Simulation summary

## Zr₂PtSiGe [I4/m, no. 87]
GGA-PBEsol results
electronic DOS in a window of about ±0.4 eV centered on the Fermi energy: 0.465 states/eV per atom

## C12H10Cl2ZnN2O4 [P-1], -3% uniaxial strain along [100]
HSE06+D3 results
cell volume per atom: 10.3 Å³/atom